Computed values

When an Ag interstitial (Ag_i) in ferroelectric orthorhombic hafnium oxide is calculated with r²SCAN with HSE06 band edges (remark: further charges may be stable), the emission width at 300 K (hole capture at charge -1) is 0.62 eV.
When a dilute Au solute in L10 MnIr in P4/mmm is calculated with DFT (r2SCAN) (remark: it replaces Ir; with a chemical potential of -0.66 eV for the replaced atom), the heat of solution from its element is -0.01 eV.
We ran r²SCAN+rVV10 on the (3 3 1) surface plane of cesium tin(IV) iodide in Fm-3m, cubic (outermost layer 2 I (out of CsI3), subsurface CsI (out of CsI3) and Sn) and found that its outer atoms move out from slab middle (I) is -0.03 Å.
We ran DFT (r2SCAN) on Ca3AsN in Pnma and found that its energy above hull is 0.0 meV/atom, its cohesive energy is 4.08 eV/atom and its density is 3.26 g/cm³.
We ran HSE06 on a learned potential's paths on Zn vacancy diffusion in ordered ZnTe0.25Se0.75 in R3m, rhombohedral (ion charge: 2, path: the easiest) and found that its migration barrier is 1.20 eV.
We ran DFT (r2SCAN) on a disordered solid solution of TixZr1−xB2 (x = 0.5) in P6/mmm, hexagonal and found that its volume is 9.5 Å³/atom.
When the N-O pair (N_i–O_i) in 4H-silicon carbide is calculated with hybrid DFT (HSE06) (remark: N_i–O_i can rearrange into a lower defect), the net spin moment (charge +2) is 1 μB and the net spin moment (charge -1) is 0 μB.
When the (001) surface of WCoP in Pnma (ending in W over P) is calculated with DFT (r2SCAN), the outer atoms move out from slab middle (W) is -0.24 Å.